Computed values

Formula  Space group  System  Theory  Remark  Maximum zone-center phonon frequency (no LO-TO splitting) [cm⁻¹]  experimental value
Zr3C2  P-3m1, no. 164  -  PET-MAD-S 1.6 (machine-learned potential)  without LO-TO splitting  573  -
Ba2IrZnN  P4/mmm  -  DFT-PBEsol  without LO-TO splitting  821  -
ordered Ta0.75Nb0.25AsS  Pm, no. 6  -  MACE-MPA-0 (machine-learned potential)  without LO-TO splitting  288  -
Mo2Ta3Nb4  P-3m1, no. 164  at the lattice parameters of Nb4W3Mo2  DFT-r2SCAN  without LO-TO splitting  233  -
Ru5Ga  Cmmm  -  MACE-MPA-0 (machine-learned potential)  without LO-TO splitting  191  -
CaMg2S3  P-3m1  -  DFT-PBEsol  without LO-TO splitting  366  -
TaTlRb2Se4  I-42m, no. 121  -  rev-vdW-DF2  without LO-TO splitting  263  -
Ga2Al2P3Sb  C2  at 3 GPa  DFT-r2SCAN  without LO-TO splitting  457  -
La3AlO  Pm-3m  +3.38% shear strain between [110] and [001]  DFT-r2SCAN  without LO-TO splitting  354  -
MoYGe  P4/nmm, no. 129  -  SevenNet-l3i5 (machine-learned potential)  without LO-TO splitting  229  -
M'-TaYO4  P2/c, no. 13  (010) plane strained biaxially by -0.5%  DFT-r2SCAN  without LO-TO splitting  820  unstrained TaYO4 (M' (modified monoclinic), P2/c): highest zone-centre phonon 818 cm⁻¹ (powder, Raman-active modes only, Raman spectroscopy)
PtTiSi  P63mc, no. 186  -  DFT-HSE06  without LO-TO splitting  347  -
ZrHfWO6  P312, no. 149  -  DFT-r2SCAN  doubtful: the cells may be in different spin or electronic states, so their differences needn't come from the stated change; without LO-TO splitting  651  -
GaRuSr2  R3m, no. 160  (0001) plane strained biaxially by -0.75%  DFT-PBEsol  without LO-TO splitting  260  -
Au5Ta  P-62m, no. 189  -  EAM (force field)  without LO-TO splitting  117  -
ReRb2CsO4  I-4, no. 82  (001) in-plane biaxial strain of +2.4%, no out-of-plane cell relaxation  DFT-PBEsol  without LO-TO splitting  834  -
CaYSe2  P4/mmm  -  DFT (LDA)  without LO-TO splitting  243  -
Ga6PdY  P4/mmm, no. 123  -  DFT-PBEsol  without LO-TO splitting  278  -
In2BiCsBr6  R3, no. 146  -  DFT-HSE06  without LO-TO splitting  149  -
SO3  P21/c  +1.5% biaxial strain in the (001) plane  HSE06+D3(BJ)  without LO-TO splitting  1562  -
RbCsTe  F-43m, no. 216  -  DFT-PBEsol  without LO-TO splitting  78  -
Cu2SiO4  I-42d, no. 122  -  MACE-MPA-0 (machine-learned potential)  without LO-TO splitting  759  -
ScYGe2O7  C2, no. 5  (001) plane strained biaxially by -2.4%  DFT-PBEsol  without LO-TO splitting  906  -
YCoSi  P4/nmm  -  DFT-r2SCAN  without LO-TO splitting  370  -